First-principles data

A neutral Te vacancy in Ca2TeO5 in C2/c (32-atom cell) was studied in PBEsol, where its total spin moment per cell equals 2 Bohr magnetons and its largest local magnetic moment (spin contribution) equals 0.496 Bohr magnetons.

A neutral Ag vacancy in AgRhF4 in C2/c (24-atom cell) was studied in r²SCAN+D3(BJ), where its total spin moment per cell equals 0.999 Bohr magnetons and its largest local magnetic moment (spin contribution) equals 0.166 Bohr magnetons.

Within r²SCAN+D3(BJ), a neutral Ba vacancy in Li3Ba2NbN4 in C2/c (60-atom cell) is found to have a total spin moment per cell of 2 Bohr magnetons and a largest local magnetic moment (spin contribution) of 0.340 Bohr magnetons.

Within r²SCAN+D3(BJ), Se substituting for N (site 3 of 3) in Mg2LaNbN4 in Pmn21 (1 in 16) is found to have a total spin moment per cell of 1 Bohr magnetons and a largest local magnetic moment (spin contribution) of 0.240 Bohr magnetons.

Within r²SCAN+rVV10, a neutral H interstitial in MnAuO3 in P21/m (30-atom cell) (remark: not the ground state) is found to have a total spin moment per cell of 25 Bohr magnetons and a largest local magnetic moment (spin contribution) of 3.683 Bohr magnetons.

Within HSE06, a Ga atom occupying a Cd lattice site in CdSnZn2Te4 in I-4 (1 in 4) (remark: doubtful) is found to have a total spin moment per cell of 0.500 Bohr magnetons and a largest local magnetic moment (spin contribution) of 0.125 Bohr magnetons.

A Si atom occupying a B lattice site in Li2B2S5 in Cmcm (1 in 8) was studied in r2SCAN, where its total spin moment per cell equals 1 Bohr magnetons and its largest local magnetic moment (spin contribution) equals 0.275 Bohr magnetons.

A neutral Cr vacancy (site 4 of 4) in KCr3S5 in C2/m (36-atom cell) was studied in PBEsol (remark: not the ground state), where its total spin moment per cell equals 30 Bohr magnetons and its largest local magnetic moment (spin contribution) equals 2.701 Bohr magnetons.

An In atom occupying an Ag lattice site in Mo6CoAg in Pm-3 (1 in 4) was studied in r2SCAN (remark: doubtful), where its total spin moment per cell equals 9.676 Bohr magnetons.

Within PBEsol, a neutral Zn vacancy in Mg3ZnO4 in P-43m (32-atom cell) is found to have a total spin moment per cell of 2 Bohr magnetons and a largest local magnetic moment (spin contribution) of 0.295 Bohr magnetons.

A Cd atom occupying a Sc lattice site (4-fold site) in CaMgSc4O8 in R3m (1 in 16) was studied in PBEsol+U, where its total spin moment per cell equals 0.978 Bohr magnetons and its largest local magnetic moment (spin contribution) equals 0.127 Bohr magnetons.

Te substituting for I in Sr4AuN2I in R-3m (1 in 4) was studied in PBEsol (remark: doubtful: the moment doesn't fit the electron count, so bands are partly filled on this k-mesh), where its total spin moment per cell equals 0.556 Bohr magnetons and its largest local magnetic moment (spin contribution) equals 0.181 Bohr magnetons.

V substituting for Ca in K2NiF4-type Ca2SiO4 in I4/mmm (1 in 10) was studied in PBEsol, where its total spin moment per cell equals 3 Bohr magnetons and its largest local magnetic moment (spin contribution) equals 2.584 Bohr magnetons.

A neutral Al vacancy (site 1 of 4) in InAl2P3 in P3m1 (48-atom cell) was studied in PBEsol+SOC (remark: doubtful), where its total spin moment per cell equals 0.993 Bohr magnetons.

Mo substituting for Cu (site 1 of 2) in Cu3SbSe4 in I-42m (16.7% Mo) was studied in HSEsol, where its total spin moment per cell equals 1 Bohr magnetons and its largest local magnetic moment (spin contribution) equals 1.121 Bohr magnetons.

Within MS-B86bl, a Pd atom occupying a Ca lattice site in davemaoite (CaSiO3) in Pm-3m (25% Pd) is found to have a total spin moment per cell of 2 Bohr magnetons and a largest local magnetic moment (spin contribution) of 1.300 Bohr magnetons.